{"formula": "Mg2HfPd9", "sg": "P4/mmm", "xc": "optB86b-vdW", "electronic DOS in a window of about ±0.4 eV centered on the Fermi energy [states/eV per atom]": 0.796}
{"formula": "CoNi3Cu2Al6", "sg": "Amm2", "case": "neutral Al-on-Ni antisite (site 1 of 3), 24-atom cell", "xc": "hybrid DFT (HSE06)", "electronic DOS in a window of about ±0.4 eV centered on the Fermi energy [states/eV per atom]": 0.169, "spin polarization around the Fermi energy [%]": -9.30, "total spin moment per cell [Bohr magnetons]": 2.333, "largest local spin magnetic moment μ_spin [Bohr magnetons]": 1.371}
{"formula": "Sr2Ti2Bi2OF2", "sg": "Fmmm", "case": "Sb substituting for Bi, 1 in 8", "xc": "HSE12", "remark": "doubtful: the cell isn't fully relaxed", "electronic DOS in a window of about ±0.4 eV centered on the Fermi energy [states/eV per atom]": 0.032}
{"formula": "Ru2O5", "sg": "C2/c, #15", "case": "C incorporated on the O sublattice (site 3 of 3), 1-in-20 replacement", "xc": "mBEEF", "electronic DOS in a window of about ±0.4 eV centered on the Fermi energy [states/eV per atom]": 0.578}
{"formula": "Ta2NbWS8", "sg": "Pmm2, #25", "case": "As incorporated on the S sublattice (site 4 of 4), 1-in-32 replacement", "xc": "DFT-LDA", "electronic DOS in a window of about ±0.4 eV centered on the Fermi energy [states/eV per atom]": 0.572}
{"formula": "Rh5PtAl6", "sg": "C2/m, #12", "xc": "hybrid DFT (HSE06)", "electronic DOS in a window of about ±0.4 eV centered on the Fermi energy [states/eV per atom]": 0.225}
{"formula": "ZrNiAl-type ScRuSi", "case": "Bi incorporated on the Si sublattice (9-fold site), 1-in-9 replacement", "xc": "hybrid DFT (HSE06)", "electronic DOS in a window of about ±0.4 eV centered on the Fermi energy [states/eV per atom]": 0.181}
{"formula": "NbMo2CrC2", "sg": "P3m1, #156", "case": "Zr incorporated on the Nb sublattice, 1-in-4 replacement", "xc": "r2SCAN+SOC", "remark": "doubtful: the average over energy may be far from the value at the Fermi level itself, and can even change the other way", "electronic DOS in a window of about ±0.4 eV centered on the Fermi energy [states/eV per atom]": 0.553}
{"formula": "Nb3Al5", "sg": "P4/mmm, #123", "xc": "MS-PBEl", "electronic DOS in a window of about ±0.4 eV centered on the Fermi energy [states/eV per atom]": 0.428}
{"formula": "CrRh2Se4", "sg": "P-1, #2", "case": "Ir incorporated on the Rh sublattice, 1-in-8 replacement", "xc": "MS-B86bl", "electronic DOS in a window of about ±0.4 eV centered on the Fermi energy [states/eV per atom]": 0.352, "total spin moment per cell [Bohr magnetons]": 0.038, "largest local spin magnetic moment μ_spin [Bohr magnetons]": 3.367}
{"formula": "ordered AlAs0.25P0.75", "sg": "Pm-3m, #221", "xc": "rSCAN", "remark": "doubtful", "electronic DOS in a window of about ±0.4 eV centered on the Fermi energy [states/eV per atom]": 0.321}
{"formula": "ditantalum silicide (Ta2Si)", "sg": "I4/mcm, #140", "case": "Zn incorporated on the Si sublattice, 1-in-8 replacement", "xc": "DFT (r2SCAN)", "electronic DOS in a window of about ±0.4 eV centered on the Fermi energy [states/eV per atom]": 0.539}
{"formula": "ordered Mo1.5W0.5O3", "sg": "R3, #146", "xc": "DFT (r2SCAN)", "electronic DOS in a window of about ±0.4 eV centered on the Fermi energy [states/eV per atom]": 0.147, "mixing enthalpy with respect to R-3c Mo2O3 and R-3c W2O3 [meV atom⁻¹]": -7.017}
{"formula": "ditungsten trinitride (W2N3)", "sg": "P6_3/mmc, #194", "case": "F incorporated on the N sublattice (6-fold site), F doping level: 4.17%", "xc": "MS-PBEl", "electronic DOS in a window of about ±0.4 eV centered on the Fermi energy [states/eV per atom]": 0.355}
{"formula": "TiTaPt2Al4", "sg": "Pmm2", "xc": "hybrid DFT (HSE06)", "electronic DOS in a window of about ±0.4 eV centered on the Fermi energy [states/eV per atom]": 0.463}
{"formula": "Cu3InO6", "sg": "C2/m, #12", "case": "Ni incorporated on the Cu sublattice (4-fold site), 1-in-9 replacement", "xc": "DFT (PBEsol)", "electronic DOS in a window of about ±0.4 eV centered on the Fermi energy [states/eV per atom]": 0.622, "spin polarization around the Fermi energy [%]": 0.87, "total spin moment per cell [Bohr magnetons]": 2.775, "largest local spin magnetic moment μ_spin [Bohr magnetons]": 0.251}
{"formula": "Y6RhTe2", "sg": "P31m, #157", "case": "S incorporated on the Te sublattice, 1-in-6 replacement", "xc": "DFT (r2SCAN)", "electronic DOS in a window of about ±0.4 eV centered on the Fermi energy [states/eV per atom]": 0.939}
{"formula": "Ti10Ga6N", "sg": "P-31m, #162", "case": "Al incorporated on the Ga sublattice, Al doping level: 8.33%", "xc": "DFT (PBEsol)", "electronic DOS in a window of about ±0.4 eV centered on the Fermi energy [states/eV per atom]": 0.928}
{"formula": "TiTaRu2", "sg": "Cmmm, #65", "case": "Mn incorporated on the Ru sublattice (site 1 of 2), 1-in-12 replacement", "xc": "hybrid DFT (HSE06)", "electronic DOS in a window of about ±0.4 eV centered on the Fermi energy [states/eV per atom]": 0.477}
{"formula": "TiCu2Al", "sg": "P2/m, #10", "case": "neutral Al-on-Cu antisite defect (next to 4 Al, 6 Cu and 2 Ti), supercell size: 36 atoms", "xc": "SCAN+rVV10", "electronic DOS in a window of about ±0.4 eV centered on the Fermi energy [states/eV per atom]": 0.756}
{"formula": "Au4Ga3Sn3", "sg": "P3m1", "xc": "DFT (PBEsol)", "electronic DOS in a window of about ±0.4 eV centered on the Fermi energy [states/eV per atom]": 0.342}
{"formula": "MnFe9Co2", "sg": "P4/mmm, #123", "case": "neutral Mn-on-Fe antisite defect (site 4 of 4), supercell size: 24 atoms", "xc": "DFT (PBEsol)", "electronic DOS in a window of about ±0.4 eV centered on the Fermi energy [states/eV per atom]": 0.988, "spin polarization around the Fermi energy [%]": 18.95, "total spin moment per cell [Bohr magnetons]": 47.84, "largest local spin magnetic moment μ_spin [Bohr magnetons]": 2.540}
{"formula": "Mn4FeNi5", "sg": "C2/m, #12", "xc": "DFT (r2SCAN)", "electronic DOS in a window of about ±0.4 eV centered on the Fermi energy [states/eV per atom]": 0.689, "spin polarization around the Fermi energy [%]": -58.33, "largest local spin magnetic moment μ_spin [Bohr magnetons]": 3.763}
{"formula": "CaYSeS", "sg": "R3m, #160", "case": "neutral native Y interstitial, supercell size: 28 atoms", "xc": "DFT-LDA", "electronic DOS in a window of about ±0.4 eV centered on the Fermi energy [states/eV per atom]": 0.352}
{"formula": "Zr5Ti3N8", "sg": "P2/m", "xc": "DFT (r2SCAN)", "electronic DOS in a window of about ±0.4 eV centered on the Fermi energy [states/eV per atom]": 0.372}
{"formula": "WRh3", "sg": "P6_3/mmc, #194", "xc": "LDA (VWN)", "electronic DOS in a window of about ±0.4 eV centered on the Fermi energy [states/eV per atom]": 0.711}
{"formula": "CrNi7", "sg": "Fm-3m", "case": "neutral Ni vacancy (next to 2 Cr and 10 Ni), 32-atom cell", "xc": "DFT (PBEsol)", "electronic DOS in a window of about ±0.4 eV centered on the Fermi energy [states/eV per atom]": 1.584, "spin polarization around the Fermi energy [%]": -4.88, "total spin moment per cell [Bohr magnetons]": 18.2, "largest local spin magnetic moment μ_spin [Bohr magnetons]": 1.998}
{"formula": "La3Pt3Ge", "sg": "P-1", "case": "neutral Ge vacancy, 28-atom cell", "xc": "hybrid DFT (HSE06)", "electronic DOS in a window of about ±0.4 eV centered on the Fermi energy [states/eV per atom]": 0.586}
{"formula": "SnSi6C4Ge3", "sg": "P1, #1", "case": "In incorporated on the Si sublattice (site 1 of 6), 1-in-18 replacement", "xc": "DFT (PBEsol)", "electronic DOS in a window of about ±0.4 eV centered on the Fermi energy [states/eV per atom]": 0.138}
{"formula": "Sr2Ni2As2N", "sg": "C2/m, #12", "case": "Ge incorporated on the As sublattice, 1-in-8 replacement", "xc": "HISS", "electronic DOS in a window of about ±0.4 eV centered on the Fermi energy [states/eV per atom]": 0.356}
{"formula": "Ta2Pt3S2Se8", "sg": "P-1, #2", "case": "Nb incorporated on the Ta sublattice, 1-in-4 replacement", "xc": "optB88-vdW", "electronic DOS in a window of about ±0.4 eV centered on the Fermi energy [states/eV per atom]": 0.311}
{"formula": "Hf3SnSe6Te2", "case": "freestanding sheet", "xc": "DFT (r2SCAN)", "electronic DOS in a window of about ±0.4 eV centered on the Fermi energy [states/eV per atom]": 0.141}